Computed values

r2SCAN on a learned potential's paths gives barium vacancy diffusion in Ba2CrNbS6 (space group C2/m, No. 12) (ion charge: 2, path: the easiest) a barrier height for migration of 1.81 eV.
HSE06 gives a defect pair of substitutional germanium on the gallium site and substitutional silicon on the gallium site in beta-Ga2O3 (space group C2/m, No. 12) a binding energy Eb ((Ge_{Ga}–Si_{Ga}) (q = +2) from Ge_{Ga} (q = +1) + Si_{Ga} (q = +1), positive means attraction) of -0.36 eV.
r2SCAN with HSE06 band edges gives O vacancy in KGeO(PO4) (space group Pna21) (site 4a at 0.23 0.55 0.69) a number of unpaired spins in charge state +2 of 0.00, a number of unpaired spins in charge state 0 of 0.00, a number of unpaired spins in charge state -1 of 1 and a number of unpaired spins in charge state -2 of 0.00.
r2SCAN+rVV10 with HSE06 band edges predicts that substitutional nitrogen on the antimony site in wurtzite GaSb (space group P63mc, No. 186) (in the growth regime where the defect forms most readily) has an E_form (EF at midgap) of 2.45 eV.